First-principles data

r2SCAN+rVV10 predicts that the ReO<sub>3</sub>(110) (rhenium trioxide structure)–Cu(001) interface has an interfacial distance of 1.26 Å. r2SCAN+rVV10 gives Fm-3m Pt(100) on P4/nmm Ba2OTe(001) a shortest interatomic distance across the interface of 2.65 Å and an interface dipole potential of 3.64 eV.